Calculated properties

compound, system, functional, remark, result
the aqueous cleavage of the Si-Ge bond of Si(GeH3)3-GeH3 (a cluster model of SiGe) by water (helped by H3PO4), "3 further explicit waters, etchant at 1 mol/L, direct path with no adduct", LC-ωPBE-D3(BJ)/SMD//B3LYP-D4, "this method missed its lab check; no saddle was found, so a constrained structure stands in for it", "G_rel(TS1) for Si-O formation, Si-Ge scission and H transfer (T = 25 °C, separated reactants = 0) 154.7 kJ mol⁻¹"
the aqueous cleavage of the Si-O bond of Si(GeH3)3-OH (a cluster model of SiGe) by water, "3 further explicit waters, in pure water, associative path", PBE0-D3(BJ)/SMD//B3LYP-D4, "this method missed its lab check; in ωB97M-V/SMD it lies below a neighboring minimum, so is no barrier from that side; the vibrations don't confirm a saddle", Gibbs free energy difference ΔG at 25 °C of transition state 1 (Si-O formation accompanied by H transfer) with respect to the sum of the isolated reactants 78.8 kJ mol⁻¹
"aqueous cleavage of the Si-Si bond of SiF-Si at a corner of a ten-atom cage cut from silicon and capped with H, as on a (111) face (a cluster model of silicon) by acid hydrolysis with H3O⁺", "associative pathway, 3 additional explicit waters, etchant concentration 1 mol/L", ωB97M-V/SMD//B3LYP-D4, "this method missed its lab check; probably too high, as the hydronium must stay beside the bond", "Gibbs free energy difference ΔG at 25 °C of transition state 1 (Si-O formation accompanied by H transfer) with respect to the sum of the isolated reactants 119.7 kJ mol⁻¹; Gibbs free energy of the first intermediate (adduct) relative to the separated reactants at 25 °C 115.1 kJ mol⁻¹; ΔG of the second intermediate vs. separated reactants (bond broken, new group bound to the center, 25 °C) 164.9 kJ mol⁻¹; ΔG of the product complex vs. separated reactants (25 °C) -31.5 kJ mol⁻¹"
"aqueous Si(OSiH3)F2-OSiH3 + F⁻ reaction (Si–O cleavage, SiO2 cluster model)", "associative pathway, 2 additional explicit waters, etchant concentration 1 mol/L", ωB97M-V/SMD//B3LYP-D4, "this method missed its lab check; no saddle was found, so a constrained structure stands in for it; in ωB97M-V/SMD it lies below a neighboring minimum, so is no barrier from that side", Gibbs free energy of the first transition state (Si-F bond formation) relative to the separated reactants at 25 °C 29.5 kJ mol⁻¹
reaction of HfF3–OHf(OH)3 (model compound for HfO2) with HF and the H3O⁺ ion that cleaves the Hf–O linkage in water, "pathway with the new ligand coordinating to the metal first, 3 additional explicit waters, preformed etchant complex at 1 mol/L", PBE0-D3(BJ)/SMD//B3LYP-D4, "this method missed its lab check; includes the metal's uptake of water; the metal may hold too few waters; forms with a further bridge, which can be much lower, were left out", "Gibbs free energy of the first transition state (Hf-F bond formation) relative to the separated reactants at 25 °C -89.9 kJ mol⁻¹; ΔG of the intermediate vs. separated reactants (bond intact, new ligand other than H2O on the metal, 25 °C) -165.1 kJ mol⁻¹; ΔG(isolated reactants → transition state 2) for cleavage of the Hf–O bond at 25 °C -116.2 kJ mol⁻¹; ΔG of the product complex vs. separated reactants (25 °C) -157.8 kJ mol⁻¹"
the aqueous cleavage of the B-O bond of BF2-OSi(OH)3 (a cluster model of borosilicate glass) by HF2⁻ with NH4⁺, "3 further explicit waters, etchant at 1 mol/L, its parts already together, associative path", LC-ωPBE-D3(BJ)/SMD//B3LYP-D4, "this method missed its lab check; no saddle was found, so a constrained structure stands in for it", "Gibbs free energy difference ΔG at 25 °C of transition state 1 (B-F formation accompanied by H transfer) with respect to the sum of the isolated reactants 12.1 kJ mol⁻¹; relative Gibbs energy of TS3 (B-O scission, 25 °C, separated reactants = 0) 51.6 kJ mol⁻¹"
"Ge–Ge bond-breaking reaction of NH4⁺/HF2⁻ with GeH(GeH3)2-GeH3, a cluster model for germanium, in water", "3 additional explicit water molecules, 1 M preassociated etchant, direct pathway without adduct formation", r2SCAN-D4/SMD//B3LYP-D4, "this method missed its lab check; no saddle was found, so a constrained structure stands in for it", ΔG‡ of the first step (concerted Ge–F formation and Ge–Ge cleavage) measured from the separated reactants at 25 °C 157.9 kJ mol⁻¹
"OH⁻-mediated aqueous cleavage of the Ge-Ge bond of GeH-Ge at a cage corner, in a ten-atom germanium cluster model capped with H mimicking a (111) face", "extra explicit H2O: 3, etchant: 1 mol/L, pathway: direct, no adduct", PBE0-D3(BJ)/SMD//B3LYP-D4, "this method missed its lab check; no saddle was found, so a constrained structure stands in for it", ΔG‡ of the first step (concerted Ge–O formation and Ge–Ge cleavage) measured from the separated reactants at 25 °C 97.8 kJ mol⁻¹
rupture of the Hf–O linkage of Hf(OH)3–OSi(OH)3 (a molecular model of hafnium silicate) on reaction with HF in water, "with 3 extra explicit water molecules and 1 M etchant, route where the new group first attaches to the metal", ωB97M-V/SMD//B3LYP-D4, "this method missed its lab check; includes the metal's uptake of water; the metal may hold too few waters; forms with a further bridge, which can be much lower, were left out", "Gibbs free energy of the first transition state (Hf-F bond formation) relative to the separated reactants at 25 °C -24.6 kJ mol⁻¹; relative Gibbs energy of TS3 (Hf-O scission, 25 °C, separated reactants = 0) -32.6 kJ mol⁻¹"
aqueous cleavage of the Si-N bond of Si(SiH3)3-NHSiH3 (a cluster model of silicon-rich nitride) by acid hydrolysis with H3O⁺, "associative pathway, 3 additional explicit waters, etchant concentration 1 mol/L", PBE0-D3(BJ)/SMD//B3LYP-D4, "this method missed its lab check; no saddle was found, so a constrained structure stands in for it", Gibbs free energy of the first transition state (Si-O bond formation) relative to the separated reactants at 25 °C 46.1 kJ mol⁻¹
wet chemical oxidation of the Si-Si bond of Si(SiH3)F2-SiH3 (Si cluster model) with aqueous H2O2, "extra explicit H2O: 6, etchant: 1 mol/L, reaction type: multistep oxidation", ωB97M-V/C-PCM//B3LYP-D4, "this method missed its lab check; in ωB97M-V/SMD it lies below a neighboring minimum, so is no barrier from that side", Gibbs free energy difference ΔG at 25 °C of transition state 1 (Si-O formation accompanied by H transfer) with respect to the sum of the isolated reactants 29.7 kJ mol⁻¹
oxidation of the Si–H bond in the silicon cluster model Si(SiH3)F2–H by ClO⁻ in aqueous solution, "extra explicit H2O: 3, etchant: 1 mol/L, reaction type: multistep oxidation", PBE0-D3(BJ)/SMD//B3LYP-D4, "this method missed its lab check; no saddle was found, so a constrained structure stands in for it", Gibbs free energy of the first transition state (Si-O bond formation) relative to the separated reactants at 25 °C 39.5 kJ mol⁻¹
"aqueous oxidation of the Si-C bond in SiF3-CH2SiH3, a cluster model of SiC or SiCO, by the HO2⁻ anion", "extra explicit H2O: 3, etchant: 1 mol/L, reaction type: multistep oxidation", ωB97M-V/SMD//B3LYP-D4, "this method missed its lab check; no saddle was found, so a constrained structure stands in for it; in ωB97M-V/SMD it lies below a neighboring minimum, so is no barrier from that side", Gibbs free energy of the first transition state (Si-O bond formation) relative to the separated reactants at 25 °C 20.9 kJ mol⁻¹
the aqueous oxidation of the Si-C bond of Si(OSiH3)2(OH)-CH3 (a cluster model of a low-k organosilicate) by H2O2, "3 further explicit waters, etchant at 1 mol/L, multistep oxidation", PBE0-D3(BJ)/SMD//B3LYP-D4, "this method missed its lab check; in ωB97M-V/SMD it lies below a neighboring minimum, so is no barrier from that side", "G_rel of the 1st TS (Si–O formation with 2-fold H transfer, 25 °C, separated reactants as reference) 94.5 kJ mol⁻¹"
reaction of H3O⁺(aq) with the low-k SiOCH model cluster Si(OH)3-CH3 that hydrolyzes the Si–C bond, "no further explicit waters, etchant at 1 mol/L, direct path with no adduct", ωB97M-V/C-PCM//B3LYP-D4, "this method missed its lab check; with so few waters the separated reactants lie too high, so the etchant seems too reactive", "G(TS1) − G(separated reactants) for H transfer at 25 °C 108.6 kJ mol⁻¹; relative Gibbs energy of the intermediate (bond unbroken, 25 °C, separated reactants = 0) 75.5 kJ mol⁻¹; Gibbs energy of the second transition state relative to the separated reactants (Si-O forms and Si-C breaks, 25 °C) 88.2 kJ/mol; ΔG of the product complex vs. separated reactants (25 °C) -54.3 kJ mol⁻¹"
"acidic Si–O hydrolysis (cluster: SiF3-OSiH3, model for: SiO2, etchant: aq. H3O⁺)", "associative pathway, 2 additional explicit waters, etchant concentration 1 mol/L", DLPNO-CCSD(T)/CBS//B3LYP-D4 plus ωB97M-V/SMD solvation, "this method missed its lab check; the vibrations don't confirm a saddle; probably too high, as the hydronium must stay beside the bond", Gibbs free energy of the first transition state (Si-O bond formation) relative to the separated reactants at 25 °C 65.2 kJ mol⁻¹